{"compound": "trigonal ZrTiVN3", "space_group": "P3m1", "system": "-1% (11-20) biaxial strain", "method": "r²SCAN", "calculated E_gap [eV]": 0.00}
{"compound": "Ge3Si", "space_group": "P-4m2", "system": "-3% biaxial strain in the (100) plane, other dimensions held", "method": "DFT-LDA", "remark": "doubtful: the gap is so narrow that the bands may be crossed or inverted", "calculated E_gap [eV]": 0.08}
{"compound": "Ba3SnO4", "system": "nanosheet", "method": "HSE", "calculated E_gap [eV]": 1.09}
{"compound": "rhombohedral PbHgS2", "space_group": "R-3m", "system": "pressurized to 4 GPa", "method": "revPBE+D3(BJ)", "calculated E_gap [eV]": 0.00}
{"compound": "monoclinic ordered Na2Si0.5Ge0.5O3", "space_group": "Cm", "system": "pressurized to 3 GPa", "method": "PBEsol0", "calculated E_gap [eV]": 5.79}
{"compound": "Sr2HfZrO6", "space_group": "P4/m", "method": "DFT-LDA", "calculated E_gap [eV]": 3.32}
{"compound": "rhombohedral LiGaSe2", "space_group": "R3m", "method": "r²SCAN", "calculated E_gap [eV]": 0.38, "measured": "LiGaSe2 (Pna21): band gap = 3.57 eV"}
{"compound": "InB2N2P", "space_group": "Imm2", "method": "r²SCAN", "calculated E_gap [eV]": 0.00}